DFT results

We ran transition-state theory with Eckart tunneling on PBE0-D3(BJ)//ωB97X-D3(BJ) on the exchange reaction Ti(CH3)Cl3(g) + BCl3(g) → TiCl4(g) + BCl2CH3(g) (remark: not checked against measurements) and found that its log10 of the rate constant in cm³ molecule⁻¹ s⁻¹ (100 °C, high-pressure limit) is -25.7, its log10 of the rate constant in cm³ molecule⁻¹ s⁻¹ (200 °C, high-pressure limit) is -23.6, its log10 of the rate constant in cm³ molecule⁻¹ s⁻¹ (300 °C, high-pressure limit) is -22.1 and its log10 of the rate constant in cm³ molecule⁻¹ s⁻¹ (400 °C, high-pressure limit) is -21.1.